DFT results

1. β-Ga2O3, platinum atom occupying a gallium lattice site, charge 0, spin 1/2, on the Ga site with 6 O at a mean 2.00 Å, about C1 symmetry, nucleus: Ga with 6 O at 1.94 to 2.06 Å, 3.1 Å from the atom with the most spin: HSE06 hybrid DFT (remark: the isotropic part lacks core polarization) isotropic ⁶⁹Ga hyperfine coupling a -15.1 MHz, axial ⁶⁹Ga hyperfine coupling b (A∥ = a + 2b) 0.45 MHz
2. GaN, lithium atom occupying a gallium lattice site paired with an arsenic atom occupying a nitrogen lattice site, charge +1, spin 1/2, about C1 symmetry, nucleus: Ga with 4 N at 1.91 to 2.26 Å and 1 Li at 2.51 Å, 4.02 Å from the atom with the most spin: PBEsol on HSE06 geometries (remark: a lower, rearranged state exists; the isotropic part lacks core polarization) isotropic ⁶⁹Ga hyperfine coupling a 22.3 MHz, axial ⁶⁹Ga hyperfine coupling b (A∥ = a + 2b) 2.58 MHz